DFT results

[DFT (PBE)] RhO2, sheet, +1% biaxial strain in its plane: lowest optical phonon at the zone centre (negative if imaginary) = 433.9 cm⁻¹
[DFT (PBE)] alpha′-Ag3In (Pm-3m), +3% uniaxial strain along [001], other dimensions held: lowest optical phonon at the zone centre (negative if imaginary) = 73.35 cm⁻¹
[DFT (PBEsol)] orthorhombic ordered W₀.₅Mo₀.₅ (Cmmm), -4.5% biaxial strain in the (001) plane: lowest optical phonon at the zone centre (negative if imaginary) = 141.4 cm⁻¹
[r2SCAN+D3(BJ)] tetragonal CdSnO₂ (P4mm), at 1 GPa: lowest optical phonon at the zone centre (negative if imaginary) = 115.3 cm⁻¹
[MACE-MPA-0 (machine-learned potential)] MoN (P63/mmc): lowest optical phonon at the zone centre (negative if imaginary) = 105.3 cm⁻¹
[PET-OMat-S (machine-learned potential)] cubic ordered Sn₀.₃₇₅Si₀.₆₂₅ (P4̄3m): lowest optical phonon at the zone centre (negative if imaginary) = 67.36 cm⁻¹
[DFT (PBEsol)] orthorhombic Pb₃Si₅ (Amm2): lowest optical phonon at the zone centre (negative if imaginary) = 13.17 cm⁻¹
[DFT (PBEsol)] germanium(II) selenide (GeSe), sheet, +2% biaxial strain in its plane: lowest optical phonon at the zone centre (negative if imaginary) = 70.40 cm⁻¹
[rigid-ion Morse (force field)] SrGe2O5 (P-1) (remark: doubtful): lowest optical phonon at the zone centre (negative if imaginary) = 81.32 cm⁻¹
[Tersoff (force field)] hexagonal-diamond germanium, -1.2% biaxial strain in the (0001) plane: lowest optical phonon at the zone centre (negative if imaginary) = 113.7 cm⁻¹
[MACE-MPA-0 (machine-learned potential)] tetragonal GeY₂S₄ (I4̄m2): lowest optical phonon at the zone centre (negative if imaginary) = -109.9 cm⁻¹
[PET-OMAD-S (machine-learned potential)] Pb2SSe (R-3m), +3% biaxial strain in the (11-20) plane, other dimensions held: lowest optical phonon at the zone centre (negative if imaginary) = -39.50 cm⁻¹
[MACE-MPA-0 (machine-learned potential)] monoclinic ordered Si₀.₅Ge₀.₅ (Cm), at 1.5 GPa: lowest optical phonon at the zone centre (negative if imaginary) = 99.30 cm⁻¹
[PET-OMat-S (machine-learned potential)] rhombohedral Bi₂RuAlO₆ (R3̄): lowest optical phonon at the zone centre (negative if imaginary) = 94.41 cm⁻¹
[DFT (PBEsol)] orthorhombic strontium dichloride (SrCl₂) (Pnnm), on the lattice of CaCl2: lowest optical phonon at the zone centre (negative if imaginary) = -34.06 cm⁻¹, mean electronic relative permittivity = 2.976, long-wavelength refractive index (mean over directions) = 1.725 [lab value: unstrained SrCl2 (Fm-3m): refractive index 1.6; unstrained SrCl2 (fluorite, Fm-3m): electronic permittivity 2.72 (low temperature)]
[DFT (PBE)] TaInPCl, sheet, +1.5% biaxial strain in its plane: lowest optical phonon at the zone centre (negative if imaginary) = 24.20 cm⁻¹
[PET-OMAD-S (machine-learned potential)] tetragonal indium orthovanadate (InVO₄) (I4₁/amd), on the lattice of LuVO4: lowest optical phonon at the zone centre (negative if imaginary) = 10.79 cm⁻¹
[SevenNet-l3i5 (machine-learned potential)] cubic BaSrTiNbO₆ (F4̄3m): lowest optical phonon at the zone centre (negative if imaginary) = 77.88 cm⁻¹
[DFT (PBEsol)] hexagonal zinc telluride (ZnTe) (P6₃mc): lowest optical phonon at the zone centre (negative if imaginary) = 38.61 cm⁻¹
[PET-OMAD-S (machine-learned potential)] cubic perovskite lanthanum aluminium oxide, +2% uniaxial strain along [110], other dimensions held: lowest optical phonon at the zone centre (negative if imaginary) = -91.03 cm⁻¹
[MACE-MPA-0 (machine-learned potential)] rhombohedral Na₂Mn₃TaO₈ (R3̄m) (remark: not the ground state): lowest optical phonon at the zone centre (negative if imaginary) = -321.9 cm⁻¹
[EAM (force field)] NiAg2Cu4 (I4mm) (remark: doubtful: it relaxed to a cell whose proportions differ from the given one's by over 8%): lowest optical phonon at the zone centre (negative if imaginary) = 63.27 cm⁻¹
[DFT (PBEsol)] cubic BaSrHfTiO₆ (F4̄3m), -0.75% biaxial strain in the (001) plane: lowest optical phonon at the zone centre (negative if imaginary) = -90.46 cm⁻¹, mean electronic relative permittivity = 5.378, long-wavelength refractive index (mean over directions) = 2.319, birefringence (extraordinary less ordinary index) = -0.008
[MACE-MPA-0 (machine-learned potential)] tetragonal HfTaC₂ (P4/mmm): lowest optical phonon at the zone centre (negative if imaginary) = 140.0 cm⁻¹